At the r²SCAN+rVV10 level, C₄H₁₄Cl₄HgN₂ [P2₁/c] shows an average self-force constant of N of 966 N/m, an average self-force constant of H of 241 N/m, an average self-force constant of Hg of 98 N/m, an average self-force constant of C of 824 N/m and an average self-force constant of Cl of 47 N/m.